When an isolated Co adatom on Ta(110) under 1.5% biaxial compressive strain is calculated with r²SCAN+rVV10 (remark: functionals disagree on its spin), the d_min(adatom–Ta) at the saddle point of the lowest-energy hopping path is 2.42 Å, the saddle-point height over the outermost atom of the clean surface, lowest-energy hopping path is 1.87 Å, the Bader charge at the saddle point of the lowest-barrier hop is -0.44 e and the absolute Hirshfeld spin moment of the adatom at the saddle point of the easiest hop is 1.85 μ_B.